First-principles data

[rSCAN] ordered W0.5Mo0.5TeS, freestanding sheet: work function = 5.04 eV
[PBEsol+D3(BJ)] CuSnO2 in P4mm, sheet, 1 layer: work function = 4.91 eV
[DFT-PBEsol] cubic InCuBaH6 in F-43m, cubic, (110)-oriented surface, 10.8 Å thick film: work function = 3.86 eV
[DFT-PBE] tetragonal Ni6SiSe2 in I4mm, tetragonal, (100)-oriented surface, 7.1 Å thick film: work function = 4.55 eV
[PBE+D3(BJ)] vulcanite (CuTe), freestanding sheet, 3 layers thick: work function = 4.41 eV
[DFT-PBEsol] ScSb, film, in (001) orientation,, thickness ≈ 12 Å, Lu substituted for the outermost Sc: work function = 4.26 eV
[DFT-PBEsol] delta-TiH2, (110)-oriented surface, 4.7 Å thick film: work function = 3.32 eV
[DFT (LDA)] Mg2Ba, film, in (10-10) orientation,, around 11 Å in thickness: work function = 2.66 eV